[PBEsol] PtGeTe [P213], neutral Ge vacancy, 24-atom cell, from the pure elements: defect formation enthalpy ΔH_f = 2.57 eV
[LDA] Ti5GaSi2 [I4/mcm], neutral Ti vacancy (14-fold site), 32-atom cell, from the pure elements (remark: doubtful: it includes the strain energy of another functional's geometry): defect formation enthalpy ΔH_f = 3.35 eV